Ru(dmbd)(CO)3 adsorbed on Ru(10-15) precovered with 5.9 O per nm², 1.69 nm² cell, dmbd: 2,3-dimethylbutadiene / optB88-vdW//rev-vdW-DF2 (remark: the same calculation in rev-vdW-DF2 missed its lab check on clean surfaces; the search may have missed a lower arrangement of the layer) / adsorption energy (negative if bound) -3.13 eV